Calculated properties

α-cristobalite SiO2(101) with 4.9 single silanols per nm², band of the rock of CH2 bonded to C and Ru (mixed with the wag of CH2 bonded to C and Ru; one mode per cell) at the reacting site after the step O-H* + Ru(EtCp)(dmpd) → O-Ru(dmpd)* + EtCpH (dmpd = 2,4-dimethylpentadienyl), 1.6 nm² cell
functional: r2SCAN+rVV10
remark: not checked against measurements; the product may have lower forms
IR intensity per cell with the field normal to the surface: 5.3 km/mol